Computed values

1. Co1 Rh1 Sn2 Sr1 (P4/nmm, tetragonal): DFT-HSE06 volume 20.8 Å³ per atom
2. Cu3 S1 Sb1 Te3 (Cm, monoclinic): DFT-PBEsol volume 24.9 Å³ per atom
3. In1 La1 Se2 (Pmc2₁, orthorhombic): DFT-r2SCAN volume 26.8 Å³ per atom
4. Au1 Ba1 O2 (C2/m, monoclinic): WC volume 22.4 Å³ per atom